Task: estimate the HSE06 result for an interstitial C defect in the near-interface region of a SiO2/4H-SiC(1-100) stack (1.1 Å into the amorphous SiO2 from interface 1, bonded to 1 C + 1 O at charge +2, bonded to 1 O at charge -2) (remark: one site in one model; its rebonding leaves an atom further out short of a bond).
Answer: integrated spin density in charge state +1 1 μ_B, minimum bond length at the C atom (C–O bond), charge state +1 1.132 angstrom, IAO charge on the carbon atom (q = +1) 0.56 e and maximum on-site spin moment from Hirshfeld partitioning, on C, charge state +1 0.58 μ_B

Task: estimate the HSE06 result for O vacancy with 2 added H atoms near the monoclinic HfO2(001)/amorphous SiO2 interface (2.0 Å into the amorphous SiO2 from interface 1) (remark: one site in one model).
Answer: integrated spin density in charge state +2 0.00 μ_B

Task: estimate the HSE06 result for a Ge dangling bond (backed by three Ge) with added H near the interface of GeO2 on Ge(001) (1.5 Å into the Ge from interface 2) (remark: one site in one model).
Answer: integrated spin density in charge state 0 0.00 μ_B

Q: What does HSE06 give for substitutional N on an O site with added H near the amorphous SiO2/amorphous InGaZnO4 interface (3.0 Å into the amorphous InGaZnO4 from interface 1) (remark: one site in one model; the passivant doesn't stay bonded at the defect)?
A: The integrated spin density in charge state 0 is 0.00 μ_B.

Q: What does HSE06 give for H interstitial in the interfacial region of Al2O3 on In-terminated (001) InP (9.1 Å into the InP from interface 1, the upper cation-terminated (001) face of InP against Al2O3, bonded to 1 P at charge +1, bonded to 1 In at charge -1) (remark: one site in one model; its depth differs with its charge)?
A: The integrated spin density in charge state -1 is 0.00 μ_B, the minimum bond length at the H atom (H–In bond), charge state -1 is 2.002 angstrom and the IAO charge on the hydrogen atom (q = -1) is -0.26 e.

Q: What does HSE06 give for interstitial O near SiO2 on polar Al0.25Ga0.75N faces (5.7 Å into the amorphous SiO2 from interface 2, the N face, (000-1), of Al0.25Ga0.75N against SiO2, bonded to 1 O + 1 Si at charge +1, bonded to 1 Ga + 1 Si at charge -2) (remark: one site in one model)?
A: The integrated spin density in charge state +1 is 1 μ_B, the nearest-neighbour distance of the O atom (O–O), q = +1 is 1.299 angstrom, the IAO charge on the oxygen atom (q = +1) is -0.18 e and the maximum on-site spin moment from Hirshfeld partitioning, on O, charge state +1 is 0.46 μ_B.

Task: estimate the HSE06 result for an As dangling bond (backed by one Al, one Ga and one In) with added S near the interface of Al2O3 on As-terminated In0.5Ga0.5As(001) (0.8 Å into the In0.5Ga0.5As from interface 2, the lower As-terminated (001) face of In0.5Ga0.5As against Al2O3) (remark: one site in one model; the passivant also bonds to other atoms).
Answer: integrated spin density in charge state 0 1 μ_B, minimum bond length at the S atom (S–Al bond), charge state 0 2.255 angstrom, IAO charge on the sulfur atom (q = 0) -0.38 e and maximum on-site spin moment from Hirshfeld partitioning, on As, charge state 0 0.69 μ_B

Q: What does HSE06 give for N on O's site near the interface of amorphous HfO2 on amorphous InGaZn4O7 (2.9 Å into the amorphous InGaZn4O7 from interface 2, at a site bonded to 1 Ga + 3 Zn) (remark: one site in one model; its depth differs with its charge)?
A: The integrated spin density in charge state +3 is 0.00 μ_B, the minimum bond length at the N atom (N–O bond), charge state +3 is 1.421 angstrom and the IAO charge on the nitrogen atom (q = +3) is -0.44 e.

Task: estimate the HSE06 result for an O vacancy near the interface of monoclinic ZrO2(001) on amorphous SiO2 (5.9 Å into the monoclinic ZrO2 from interface 2, at a site bonded to 3 Zr) (remark: one site in one model).
Answer: integrated spin density in charge state +1 1 μ_B, shortest Zr-Zr distance across the vacancy in charge state +1 3.47 angstrom and maximum on-site spin moment from Hirshfeld partitioning, on Zr, charge state +1 0.29 μ_B

Q: What does HSE06+D3(BJ) give for an O dangling bond (backed by one Hf) with added H near the interface of amorphous HfO2 on monolayer WS2 (2.0 Å into the amorphous HfO2 from interface 1) (remark: one site in one model)?
A: The integrated spin density in charge state 0 is 0.00 μ_B.

Q: What does HSE06 give for an O vacancy with added 2 H near the interface of SiO2 on Si(001) (model 2) (0.8 Å into the Si from interface 1) (remark: one site in one model)?
A: The integrated spin density in charge state +2 is 0.00 μ_B.

Task: estimate the HSE06 result for a Ga vacancy near the HfO2/GaN(0001) interface (4.2 Å into the GaN from interface 2, the N face, (000-1), of GaN against HfO2, at a site bonded to 4 N) (remark: one site in one model).
Answer: integrated spin density in charge state 0 3 μ_B, shortest N-N distance across the vacancy in charge state 0 3.34 angstrom and maximum on-site spin moment from Hirshfeld partitioning, on N, charge state 0 0.72 μ_B

Q: What does HSE06 give for an H interstitial near the interface of pseudomorphic In0.5Ga0.5P with GaAs(001) (4.2 Å into the GaAs from interface 1, bonded to 1 As + 1 Ga at charge +1, bonded to 1 Ga at charge -1) (remark: one site in one model)?
A: The integrated spin density in charge state 0 is 1 μ_B, the minimum bond length at the H atom (H–Ga bond), charge state 0 is 1.673 angstrom, the IAO charge on the hydrogen atom (q = 0) is -0.07 e and the maximum on-site spin moment from Hirshfeld partitioning, on As, charge state 0 is 0.33 μ_B.

Task: estimate the HSE06 result for an O vacancy with added N near the interface of SiO2 on Si0.75Ge0.25(001) strained to Si (0.3 Å into the Si0.75Ge0.25 from interface 1) (remark: one site in one model; the defect moves or rebonds away from this site).
Answer: integrated spin density in charge state +1 0.00 μ_B, minimum bond length at the N atom (N–Si bond), charge state +1 1.709 angstrom and IAO charge on the nitrogen atom (q = +1) -1.01 e

Q: What does HSE06 give for hydrogen interstitial near the interface between orthorhombic Hf0.5Zr0.5O2(100) and amorphous Al2O3 (1.4 Å into the amorphous Al2O3 from interface 1, bonded to 1 O at charge +1, bonded to 1 Hf + 1 Zr at charge -1) (remark: one site in one model; its depth differs with its charge)?
A: The integrated spin density in charge state +1 is 0.00 μ_B, the minimum bond length at the H atom (H–O bond), charge state +1 is 0.988 angstrom and the IAO charge on the hydrogen atom (q = +1) is 0.39 e.

Task: estimate the HSE06 result for interstitial O near the interface of Al2O3 on GaN(0001) (5.1 Å into the amorphous Al2O3 from interface 2, the N face, (000-1), of GaN against Al2O3, bonded to 2 Al + 1 O at charge 0, bonded to 3 Al at charge -2) (remark: one site in one model).
Answer: integrated spin density in charge state -2 0.00 μ_B, minimum bond length at the O atom (O–Al bond), charge state -2 1.828 angstrom and IAO charge on the oxygen atom (q = -2) -0.89 e

Q: What does HSE06 give for N_O defect near the interface between amorphous HfO2 and the amorphous InGa3Zn2O8 beneath it (2.3 Å into the amorphous InGa3Zn2O8 from interface 1, at a site bonded to 2 Ga + 1 In) (remark: one site in one model)?
A: The integrated spin density in charge state 0 is 1 μ_B, the minimum bond length at the N atom (N–Ga bond), charge state 0 is 1.872 angstrom, the IAO charge on the nitrogen atom (q = 0) is -0.81 e and the maximum on-site spin moment from Hirshfeld partitioning, on N, charge state 0 is 0.77 μ_B.

Task: estimate the HSE06 result for the O interstitial near the interfaces of a HfO2/SiO2/Si(001) gate stack (0.9 Å into the amorphous HfO2 from interface 2, the first interface of SiO2 with HfO2, bonded to 1 Hf + 1 O + 1 Si at charge 0, bonded to 1 Hf + 2 Si at charge -2) (remark: one site in one model; the defect moves or rebonds away from this site; its depth differs with its charge).
Answer: integrated spin density in charge state -2 0.00 μ_B, minimum bond length at the O atom (O–Si bond), charge state -2 1.687 angstrom and IAO charge on the oxygen atom (q = -2) -0.88 e

Q: What does HSE06 give for an As vacancy in the interfacial region of pseudomorphic Al0.25Ga0.75As on GaAs(001) (3.5 Å into the GaAs from interface 1, at a site bonded to 4 Ga) (remark: one site in one model)?
A: The integrated spin density in charge state +3 is 0.00 μ_B and the shortest Ga-Ga distance across the vacancy in charge state +3 is 4.85 angstrom.

Task: estimate the HSE06 result for H_i point defect near the interface of a-Y2O3 on a-SiO2 (3.7 Å into the amorphous Y2O3 from interface 1, bonded to 1 O at charge +1, bonded to 3 Y at charge -1) (remark: one site in one model; its depth differs with its charge).
Answer: integrated spin density in charge state +1 0.00 μ_B, minimum bond length at the H atom (H–O bond), charge state +1 0.973 angstrom and IAO charge on the hydrogen atom (q = +1) 0.36 e

Task: estimate the HSE06 result for Ni substitutional at the S site of freestanding single-layer 1T-SnS2 (remark: the same atoms are lower as another defect; such sites, shapes and spins missed their lab check).
Answer: overall spin moment when the charge is +2 2 μ_B, minimum Ni–S distance for defect charge +2 2.28 angstrom, Bader partial charge on the Ni atom, cell charge +2 0.68 e, overall spin moment when the charge is +1 1 μ_B, minimum Ni–S distance for defect charge +1 2.25 angstrom and Ni atom height h relative to the outer atomic plane of the sheet at charge +1 0.05 angstrom

Task: estimate the HSE06 result for near-interface Ga dangling bond (N3 backbonds) + NH2, Si3N4 on polar Al0.25Ga0.75N (0.6 Å into the Al0.25Ga0.75N from interface 1, the metal face, (0001), of Al0.25Ga0.75N against Si3N4) (remark: one site in one model; the passivant also bonds to other atoms; its depth differs with its charge).
Answer: integrated spin density in charge state 0 0.00 μ_B

Task: estimate the HSE06 result for Si_Al defect near the interface between amorphous Al2O3 and the amorphous InGaZn4O7 beneath it (5.2 Å into the amorphous Al2O3 from interface 1, at a site bonded to 4 O) (remark: one site in one model).
Answer: integrated spin density in charge state +1 0.00 μ_B, minimum bond length at the Si atom (Si–O bond), charge state +1 1.630 angstrom and IAO charge on the silicon atom (q = +1) 1.79 e

Task: estimate the HSE06 result for defect complex of an oxygen vacancy and an added hydrogen atom near the a-HfO2/a-Al2O3 heterointerface (1.9 Å into the amorphous Al2O3 from interface 1) (remark: one site in one model; the passivant doesn't stay bonded at the defect).
Answer: integrated spin density in charge state +2 1 μ_B, minimum bond length at the H atom (H–O bond), charge state +2 0.984 angstrom, IAO charge on the hydrogen atom (q = +2) 0.37 e and maximum on-site spin moment from Hirshfeld partitioning, on Al, charge state +2 0.41 μ_B